{"compound": "amorphous InGaZnO₄ cooled from the melt at 3 K/ps", "system": "O atom (bonded to 1 In, 1 Ga and 2 Zn; 2.82 Å from the defect) (the higher in coupling of 2 such) at an O vacancy holding one H (charge -1; as H on metal; the missing O was bonded to 1 In, 1 Ga and 2 Zn; nearest metals Ga at 1.2 Å, Ga at 1.7 Å, Ga at 2.8 Å, Zn at 3.0 Å and In at 3.3 Å)", "method": "HSE06 on r2SCAN geometries", "remark": "such values missed their lab check; a learned potential made the glass; it may ionize in a larger cell; metals trap two of the electrons, and in HSE06 such forms are almost never as stable as charge +1", "¹⁷O quadrupole coupling C_Q (eQV_zz/h) [MHz]": 3.69}